Simulation summary

* C5H5NO3 (space group P-1): r2SCAN+D3(BJ) theoretical band gap 3.69 eV
* Ti5SnSi2 (space group I4/mcm): SevenNet-0 (machine-learned potential) (remark: without LO-TO splitting) top zone-centre optical mode 407 cm-1
* PdCrSe4 (space group P2/m), AFM, alternating (100) planes: r2SCAN+rVV10 near-Fermi-level density of states (DOS, window half-width ≈ 0.4 eV) 0.403 states/eV per atom, largest local spin magnetic moment μ_spin 2.978 μB
* NbCu2 (space group Immm): PBEsol mean atomic volume 13.5 Å^3/atom